crystal; space group; case; functional; remark; work function [eV]
MnPd10; C2/m; (001)-oriented surface, 11.8 Å film; DFT (PBEsol); -; 4.88
ScSb3Se4Te2; -; Cd_{Sb} (site 3 of 3) in a sheet, 1 in 6; LAK; doubtful; 6.00
V4ZnGeC2; P-6m2; (11-20) surface, 7.3 Å film; r2SCAN meta-GGA; -; 3.97
Co2Pt; -; (001)-oriented slab, about 11 Å thick, with Ni for the outermost Co; HISS; doubtful: the cells may be in different spin or electronic states, so their differences needn't come from the stated change; 4.64